First-principles data

According to hybrid DFT (HSE06), monoclinic C6H17BClN in P21 has a computed smallest direct band-gap energy Eg,dir of 7.23 eV and a computed Eg^SOC of 7.22 eV.

According to r²SCAN+U, NaFe(SO4)F in C2/c has an electron effective mass for density of states calculations of 22 m₀, an effective conduction band density of states (300 K) of 2.6e+21 per cm³, an energy offset of the next same-spin conduction band of 0.00 eV, a density-of-states mass md* for holes of 43 m₀, an effective density of states in the valence band at room temperature of 7.1e+21 per cm³ and a separation of the two highest valence bands in the VBM spin channel of 0.00 eV.

According to r²SCAN+rVV10, triclinic C14H7NaO8 in P-1 has a 1s orbital population per H atom (occupied states) of 0.6, a normalized first moment of the occupied H 1s projected density of states about the VBM of -6.17 eV, a 2p orbital population per C atom (occupied states) of 2.5, a normalized first moment of the occupied C 2p projected density of states about the VBM of -5.19 eV, a 2p orbital population per O atom (occupied states) of 4.6 and a normalized first moment of the occupied O 2p projected density of states about the VBM of -3.72 eV.

According to DFT (r2SCAN), monoclinic AlAg4F7 in C2/m has a nearest-neighbour Al–F distance of 1.77 angstrom and a nearest-neighbour Ag–F distance of 2.29 angstrom.